Calculated properties

| formula | space group | case | functional | remark | result |
|---|---|---|---|---|---|
| InN | - | point defect Ga<sub>In</sub>, with chemical potentials relative to the elements of -1.1 eV for Ga and 0 eV for In | r2SCAN with HSE06 band edges | an unsure finite-size correction; not checked against measurements | formation energy in the 0 charge state with the Fermi level at the valence band maximum 0.32 eV; E<sub>form</sub> (E<sub>F</sub> at midgap) 0.32 eV |
| ZnO | - | Zn<sub>i</sub>-N<sub>O</sub> pair, charge +2, spin 1/2, about C1 symmetry, nucleus: Zn with 3 O at 1.88 to 2.04 Å, 1 N at 2.04 Å and 1 Zn at 2.51 Å, 2.04 Å from the atom with the most spin | r2SCAN on HSE06 geometries | the isotropic part lacks core polarization | isotropic part of the zinc-67 hyperfine coupling -17.8 MHz; ⁶⁷Zn dipolar hyperfine coupling T (A∥ = a<sub>iso</sub> + 2T) 2.28 MHz |
| amorphous In-Ga-Zn oxide (In:Ga:Zn = 2:1:1) | - | 18 Ga atoms, defect-free, quenched sample 4 | r²SCAN | not checked against measurements; a learned potential made the glass | std dev of initial-state ΔBE(Ga 1s) over atomic sites 0.20 eV; minimum minus mean Ga 1s binding energy in the initial-state approximation -0.45 eV; highest Ga 1s binding energy shift from the atoms' average in the initial-state approximation 0.32 eV |
| clean W(110) | - | reaction Ru(dmpd)2 → C14H21Ru* + H* (by C-H scission; Ru(dmpd)2 = bis(2,4-dimethylpentadienyl)ruthenium), 1.13 nm² cell, gas at 10 Pa | transition-state theory on optB88-vdW//r2SCAN+rVV10 | r2SCAN+rVV10 missed its lab check on sticking probabilities; crowded by its periodic images; the adsorbed molecule has a nearly broken bond | Arrhenius activation energy for reaction from the adsorbed state (250 °C) 0.42 eV; log10 of the rate constant from the adsorbed state in s⁻¹ at 250 °C 8.6 |
| orthorhombic AlCu<sub>3</sub> | Pmmn, orthorhombic | free-standing (100) slab, 0.21 nm thick,, with the a axis shorter than b, 1 atomic layer | RPBE on rescaled r2SCAN geometries | - | g(E<sub>F</sub>), electronic density of states per atom at the Fermi level 0.453 states/(eV atom) |
| one nickel atom on free-standing monolayer 1H-WS<sub>2</sub> with a vacancy of one tungsten and three of its sulfur neighbours (cut from the upper face) | - | where it lands from below | r2SCAN+rVV10 | - | Ni Bader charge 0.28 e; atomic moment of nickel by Hirshfeld analysis 0.26 μB; total spin magnetic moment 2 μB; shortest Ni-S distance 2.14 Å; shortest Ni-W distance 2.71 Å |
| sinoite (Si<sub>2</sub>N<sub>2</sub>O) | - | Va<sub>O</sub>-Va<sub>O</sub> pair, in its lowest form at each charge | r²SCAN | not checked against measurements | relaxation volume ΔV<sub>rel</sub> of the -1 charge state, Fermi energy at the valence band edge -13.7 Å³; relaxation volume ΔV<sub>rel</sub> of the -1 charge state, Fermi energy at the conduction band edge -24.3 Å³ |
| the aqueous oxidation of the Ge-Ge bond of GeH2(OH)-GeH3 (a cluster model of germanium) by H2O2 | - | 3 further explicit waters, etchant at 1 mol/L, multistep oxidation | PBE0-D3(BJ)/SMD//B3LYP-D4 | this method missed its lab check; ωB97M-V's barriers for Ge and SiGe are far above those from measured etch rates | Gibbs free energy barrier at 25 °C (largest rise from the reactants or any preceding minimum) 137.7 kJ/mol; lg(k/s⁻¹) per bond from Eyring theory at 25 °C and c(etchant) = 1 mol/L -11.3 |